DFT results

BiCH3Cl2 in Cm, no. 8 by optB86b-vdW → net spin moment 0.00 Bohr magnetons per atom
Li3MgCd2As3 in I-4m2 by HSE06 → computed lowest direct bandgap 1.30 eV
Sc2CO in P4/mmm by phonons alone in PBEsol, at 300 K → electron λ_mfp(300 K) 24.9 nm
AuNiBa4 in Pmc2_1, no. 26 by PBEsol → ρ_calc 5.50 g/cm³, DOS at E_F 1.09 per eV per atom
LaGe3 in R-3m, no. 166 by r2SCAN → ΔH_f -0.47 eV atom⁻¹
rock-salt TaC by PBEsol → electrical resistivity at 300 K 14.8 micro-ohm cm [expt.: resistivity = 30 μΩ cm (NaCl type)]
NaLi2Au in Fm-3m by r2SCAN → transparency bandwidth above the lowest plasmon energy 0.04 eV, spectral bandwidth of optical hyperbolicity 0.00 eV, chroma √(a*² + b*²) 1, lightness in CIE L*a*b* colour space 95, a* value 0.00, CIELAB b* 1
LiRaBr3 in Pm-3m by r2SCAN+rVV10 → computed lowest direct bandgap 4.38 eV
Br2I2Cl2 in P-1, no. 2 by HSE06+D3 → net spin moment 0.00 Bohr magnetons per atom
ordered In0.5Ga0.5S in R3m, no. 160 by r2SCAN+rVV10 → computed Kane energy at the minimum direct band gap 2.25 eV
CsKHfCl6 in P-43m by r2SCAN → ΔH_f -2.30 eV atom⁻¹
WOI3 in Immm by HSE06 → computed VBM–CBM gap 0.91 eV
HfMgSb in I4/mmm, no. 139 by r2SCAN → ΔH_f -0.48 eV atom⁻¹
PoBr2 in P2_1/c, no. 14 by HSE06 → computed lowest direct bandgap 1.40 eV
Ti2ON in R-3m, no. 166 by anisotropic Eliashberg theory in PBEsol → T_c obtained by solving the anisotropic Eliashberg equations 3.5 K
Ag3CaO4 in Pm-3n, no. 223 by r2SCAN → electrical resistivity at 300 K 57.8 micro-ohm cm